DFT results

Formula, Space group, System, Functional, Remark, Result
SnSi3C4, #25, -, vdW-DF, doubtful: it includes the strain energy of another functional's geometry, formation enthalpy 0.72 eV per atom
Pb2SnNbO6, #123, under 5 GPa pressure, LDA, -, lattice parameter a 4.003 Å; c-axis length 7.990 Å; calculated density 9.365 g/cc; mean nearest-neighbor separation 2.152 Å; minimum first-shell distance around O 1.964 Å; maximum first-shell bond length around oxygen 2.031 Å
Ga3AlAs4, #121, "biaxial ε∥ = +1.5%, (100) plane", r2SCAN, -, c-axis length 11.51 Å; calculated density 4.803 g/cc; mean nearest-neighbor separation 2.468 Å; minimum first-shell distance around As 2.467 Å; maximum first-shell bond length around arsenic 2.470 Å; lattice strain perpendicular to the (100) planes -1.338 %
lutetium, #194, uniaxial [0001] strain of -0.75%, PBE, without LO-TO splitting, top zone-centre optical mode 126 cm⁻¹